DFT results

| formula | symmetry | system | theory | cell volume per atom [Å^3/atom] |
|---|---|---|---|---|
| AgCuInGaSe₄ | No. 82 | +1% equibiaxial strain in (100) | HSE06 | 25.1 |
| intermetallic CoIn₈ | No. 189 | - | PBEsol | 22.8 |